DFT results

gaseous Ir(allyl)(CO)2, name: (allyl)dicarbonyliridium / ωB97M-V without VV10//ωB97X-D3(BJ) / dipole moment μ: 2.60 D
gaseous [La(SMe)3]2 / PBE0-D3(BJ) / μ: 0.01 D / energy of the highest occupied molecular orbital: -6.47 eV / calculated HOMO–LUMO gap: 4.77 eV / zero-point vibrational correction: 612.9 kJ mol⁻¹ / absolute entropy at 298 K (standard state): 766 J/(mol K) / harmonic wavenumber of the most intense infrared absorption: 306 cm-1
gaseous NbBr5 / PBE0-D3(BJ) / molecular dipole moment: 0.01 D / HOMO level: -8.23 eV / calculated HOMO-LUMO gap: 3.97 eV / vibrational energy at 0 K: 11.9 kJ mol⁻¹ / standard molar entropy S°_m(298 K): 443 J/(mol K)
gaseous ZrCl3(OSiH3) / PBE0-D3(BJ) / μ: 2.15 D / energy of the highest occupied molecular orbital: -9.39 eV / calculated HOMO–LUMO gap: 7.29 eV / zero-point vibrational correction: 86.2 kJ mol⁻¹ / absolute entropy at 298 K (standard state): 429 J/(mol K) / harmonic wavenumber of the most intense infrared absorption: 946 cm-1